Task: estimate the ωB97M-V//ωB97X-D3(BJ) result for gaseous WF5(NHtBu) (name: (tert-butylamido)pentafluorotungsten) (remark: not checked against measurements; the ion is at best metastable).
Answer: adiabatic ionization potential 9.34 eV